First-principles data

Within TASK, a Zn vacancy near the interface of amorphous Al2O3 on ZnO(11-20) (2.3 Å into the ZnO from interface 1) (remark: one site in one model; one charge is only metastable; the defect moves or rebonds away from this site; the same calculation in HSE06 missed its lab check) is found to have a transition level above valence band of ZnO (+2/+1) of -0.53 eV.
A surface Ir atom (bonded to 9 Ir, and to P of the adsorbate; 1.0 Å below the adsorbate-free surface's top heavy atom) beside intact adsorbed PCl3 on Ir(111), with a quarter layer of O in fcc hollows (2×2) (coverage 0.98 per nm²) was studied in r²SCAN+rVV10 (remark: at best metastable, as a reacted form is lower), where its shortest bond length Ir-Ir equals 2.73 Å, its longest bond length Ir-Ir equals 2.87 Å and its bond length Ir-P (to the adsorbate) equals 2.18 Å.